DFT results

Formula, Symmetry, Case, Theory, Remark, Result
"bare, unpassivated (001) surface of the C54 polymorph of TiSi2", -, "C atom (bonded to H and 2 C) of intact adsorbed pyrrole, adsorbed at an areal density of 0.64/nm²", r2SCAN ΔSCF on r2SCAN+rVV10 geometries, "not checked against measurements; the thin slab distorts; the surface is metastable, as it has a lower form", "core-level C 1s binding-energy shift (relative to C bonded to H and 2 C in gaseous pyrrole, after adding the adsorbate-free surface's work function) -1.55 eV; initial-state part of the C 1s shift (relative to C bonded to H and 2 C in gaseous pyrrole, after adding the adsorbate-free surface's work function) 1.15 eV; final-state (screening) part of the C 1s shift (relative to C bonded to H and 2 C in gaseous pyrrole, after adding the adsorbate-free surface's work function) -2.70 eV"
SrAg2Ge2, I4/mmm, "averaged over orientations, single crystal with fully diffuse surfaces", r2SCAN + a Boltzmann size-effect model, not checked against measurements; its bulk resistivity comes from a calculation that missed its lab check, "ρ_film (5 nm, 295 K) 29.0 μΩ cm; ρ_film (10 nm, 295 K) 21.4 μΩ cm; ρ_film (20 nm, 295 K) 17.3 μΩ cm; ρ_film (50 nm, 295 K) 14.9 μΩ cm"
a-InGaZnO (In:Ga:Zn = 3:1:1), -, "Ga atom (with a share of the trapped electrons; neighbours O at 1.83, 1.85 and 1.90 Å; nearest metal In at 2.64 Å; 2.47 Å from the defect) at an O vacancy holding one H (charge -1; as H on metal; the missing O was bonded to 2 In and 2 Zn; nearest metals Zn at 2.0 Å, In at 2.3 Å, In at 2.4 Å, Ga at 2.5 Å and Zn at 2.6 Å)", r²SCAN, "not checked against measurements; a learned potential made the glass; it may ionize in a larger cell; metals trap two of the electrons, and in HSE06 such forms are almost never as stable as charge +1; without the cell's charged background, about 0.2 eV higher per unit of positive charge; with the core hole its sign may differ", initial-state Ga 1s core-level shift (CLS) from the mean Ga binding energy in the defect-free film -0.06 eV; initial-state gallium 1s core-electron binding energy minus that of the same atom without the defect -0.17 eV
amorphous InGaZnO4, -, "O atom (bonded to 3 In and 1 Zn; 3.17 Å from the defect) at interstitial H (charge -1; as a hydroxyl; nearest metals Zn at 2.2 Å, Ga at 2.2 Å, Ga at 2.6 Å, Zn at 2.8 Å and In at 3.1 Å)", r²SCAN, "not checked against measurements; a learned potential made the glass; metals trap two of the electrons, and in HSE06 such forms are almost never as stable as charge +1; includes a lasting rearrangement of the glass; without the cell's charged background, about 0.2 eV higher per unit of positive charge; with the core hole its sign may differ", initial-state O 1s core-level shift (CLS) from the mean O binding energy in the defect-free film 0.48 eV; initial-state oxygen 1s core-electron binding energy minus that of the same atom without the defect 0.21 eV
Co segregant at the coincidence interface between Cu(111) and β-Si3N4(0001), -, "A = 0.50 nm² per solute, coincidence lattice of 9:1 surface meshes, azimuthal rotation 0°, Si3N4 strained by -0.3% and -0.3%", RPBE, "the same calculation in r2SCAN missed its lab check; an idealized interface, with no sites tried inside the Si3N4; the conductor would break within itself first; the fracture surfaces are metastable", "solute-induced change in the work of separation per solute atom in the Rice-Wang model, solute on the Cu side after fracture (negative = embrittling) 0.37 eV"
CaSn, "Cmcm, no. 63", "r2SCAN cell and atomic positions, with b > a > c", GGA-PBEsol, -, "a-axis ρ₀λ figure of merit in the constant-mean-free-path approximation 28.0 ×10⁻¹⁶ Ω m²; resistivity–mean free path product for transport along b, constant-λ approximation 38.8 ×10⁻¹⁶ Ω m²; ρλ along the c axis at constant λ 19.1 ×10⁻¹⁶ Ω m²; resistivity × mean free path (constant MFP, based on direction-averaged conductivity) 26.3 ×10⁻¹⁶ Ω m²"
pristine Cu(111), -, "inhibitor layer of imidazole (bound by imidazole → C3H3N2* + ½ H2), A = 1.48 nm² per cell", rev-vdW-DF2//r2SCAN+rVV10, r2SCAN+rVV10 missed its lab check on layers' densities and losses, coverage-dependent reaction energy per added molecule (4 to 4.7 molecules per nm²) -0.31 eV; coverage-dependent reaction energy per added molecule (4.7 to 5.4 molecules per nm²) -0.30 eV; coverage-dependent reaction energy per added molecule (5.4 to 6.1 molecules per nm²) -0.05 eV; coverage-dependent reaction energy per added molecule (6.1 to 6.7 molecules per nm²) 1.58 eV
gas-phase reaction ZnH(OSiMe3) → Zn + SiMe3(OH), -, -, PBE0-D3(BJ), not checked against measurements, enthalpy change of the reaction at 298 K 46.4 kJ mol⁻¹; ΔS_rxn at 298 K and 1 bar 108 J/(mol K)
Hf3Ni7, "P-1, no. 2", "structure optimized with r2SCAN, axes chosen so that c > b > a", GGA-PBEsol, -, "resistivity × mean free path (constant MFP, based on direction-averaged conductivity) 21.1 ×10⁻¹⁶ Ω m²"
interstitial oxygen in the asymmetric (-5 -3 4)/(-3 2 1) boundary with 31° misorientation in θ-phase CuAl2, -, "ML-potential energy ranking 63 of 88 (1 = lowest energy), solute loading 0.91 atoms per nm²", r²SCAN, not checked against measurements, impurity segregation energy measured from its most stable position in bulk CuAl2 (negative if trapped) 1.30 eV
gaseous AlH3⁻, -, "doublet, anion of: aluminium trihydride", ωB97X-D3(BJ), -, Al Hirshfeld charge -0.26 e; Hirshfeld charge per H atom -0.25 e; Hirshfeld spin population on the Al atom 0.88; Hirshfeld spin population on each H atom 0.04
bare TiN(100) slab, -, "reaction Ru(EtCp)(dmpd) → Ru(EtCp)* + dmpd* (Ru(EtCp)(dmpd) = (2,4-dimethylpentadienyl)(ethylcyclopentadienyl)ruthenium) at a full inhibitor layer of butanal (bound by butanal → C4H7O* + ½ H2; 5.6 per nm²), 1.78 nm² periodic slab, gas held at 10 Pa", transition-state theory on r2SCAN+rVV10, "not checked against measurements; a surface atom is drawn up, over an unknown barrier; from a constrained structure, not a true saddle; the inhibitors move aside, over an unknown barrier; with estimated vibrations", "base-10 logarithm of the Arrhenius A factor for reaction from the adsorbed precursor state in s⁻¹ at 250 °C 13.6; log10 of the first-order rate constant for reaction of the adsorbed species, in s⁻¹, at 250 °C -59.6"